compound  symmetry  theory  result
Rb3AgI2  I4/mmm  r2SCAN+rVV10 shifted to the HSE06 gap  calculated onset above band gap 0.06 eV; onset of direct absorption at 10 per μm 2.27 eV; direct absorption at 589 nm 0.00 per μm; efficiency of an ideal solar cell 0.5 μm thick by direct absorption 17.1 %
Cs3Ag2MnCl8  P-3m1  r2SCAN+U+rVV10  volume 30.5 Å³ per atom
tetragonal MnGaAl2  I4/mmm, no. 139  r2SCAN  energy of formation -0.18 eV per atom
monoclinic IrPt3Ge4  Pm, no. 6  r2SCAN  reflectance (450 nm) 51 %; reflectance (550 nm) 49 %; reflectance (633 nm) 48 %; reflectance (650 nm) 48 %
rhombohedral LaCoSi2  R-3m, no. 166  r2SCAN  mean Bader charge (La) 1.38 e; mean Bader charge (Co) -0.81 e; mean Bader charge (Si) -0.29 e
rhombohedral BaSc2O(BO3)2  R32, no. 155  r2SCAN  gap slope with pressure 32.1 meV/GPa; calculated gap slope with log volume -2.44 eV; calculated least direct gap slope with log volume -2.44 eV; hydrostatic bulk modulus 76.0 GPa
orthorhombic Mg3Cu2Ga9  Immm, no. 71  r2SCAN  permittivity at 633 nm (ε1) -15; permittivity at 633 nm (ε2) 36
tetragonal Ag2MnGeTe4  I-42m, no. 121  r2SCAN+rVV10  mean electron mass 0.18 electron masses
Ag2VO2(AsO4)  P-1  HSE06  calculated band gap 2.90 eV
rhombohedral BaSr3Al8  R3m, no. 160  r2SCAN  resistivity times mean free path along worst axis 16.5 ×10⁻¹⁶ Ω m²
tetragonal BaCaIr2N2  P-4m2, no. 115  HSE06  calculated band gap 0.00 eV
orthorhombic BaPd3Si  Imma, no. 74  r2SCAN  volume 20.9 Å³ per atom